We ran HSE on Ag on Ga's site in wurtzite GaN [P63mc] (charge +1, spin 3/2, about C3v symmetry, nucleus: Ga with 4 N at 1.94 to 1.95 Å, 6.1 Å from the atom with the most spin, mean of 6 alike) and found that its quadrupole coupling eQVzz/h of ⁶⁹Ga is 1.41 MHz, its field-gradient asymmetry η is 0.62, its net spin on the atom (in its Voronoi cell) is 0.000 electrons and its net d spin on the atom (in its PAW sphere) is 0.001 electrons.